First-principles data

Formula  System  Functional  Remark  Result
O vacancy in amorphous Ga–Zn–O with a cation ratio Ga:Zn of 1:5  independent structural model 5 with 150 atoms  DFT (r2SCAN)  a learned potential made the glass; not checked against measurements  percolation threshold energy for long-range hopping above the most stable site, charge state +2 1.50 eV
H2O2 + Ge(OH)3(NHGe(OH)3) → Ge(OH)3(OOH) + Ge(OH)3(NH2) (in water)  purely implicit solvation in pure water, undissociated molecules at 1 M  r²SCAN-D4/SMD//B3LYP-D4  checked against only a few measurements  G(products) − G(reactants) at 25 °C -6.9 kJ mol⁻¹